DFT results

## RbKNbF6 (P-31c)
DFT-HSE06 results
largest sphere-integrated Nb moment magnitude: 0.49 μB

## CaMn3Br8 (R-3m)
DFT-HSE06 results
largest sphere-integrated Mn moment magnitude: 4.58 μB

## SrAg2F6 (Cmcm)
DFT-HSE06 results
largest sphere-integrated Ag moment magnitude: 0.59 μB
largest sphere-integrated F moment magnitude: 0.14 μB

## RbCaCeCl6 (P-31c)
DFT-HSE06 results
largest sphere-integrated Ce moment magnitude: 0.98 μB

## Na3NbF7 (Cm)
DFT-HSE06 results
largest sphere-integrated Nb moment magnitude: 0.51 μB

## SrCuO2(O2) (P-1)
DFT-HSE06 results
largest sphere-integrated O moment magnitude: 0.34 μB

## TlSr2MnCl8 (P2/m)
DFT-HSE06 results
largest sphere-integrated Mn moment magnitude: 3.74 μB

## Mn2O(PO4)2 (Pnma)
DFT-HSE06 results
largest sphere-integrated Mn moment magnitude: 2.65 μB